Calculated properties

Compound	Space group	Method	Remark	WCo$_2$–WIr$_2$ mixing energy (Fd$\bar{3}$m endmembers as reference) [meV/atom]
W2CoIr3	R-3m	PET-OMat-S (machine-learned potential)	not the ground state; doubtful: the cell and its end members may not have kept one structure	-109.7